Calculated properties

Crystal, Symmetry, Theory, E_above_hull [meV atom⁻¹], Crystal density [g cm⁻³], Spin-orbit-corrected formation energy per atom [eV per atom]
triclinic CsTlFe2Br8, P-1, r2SCAN+U+rVV10, 41, 4.09, -0.927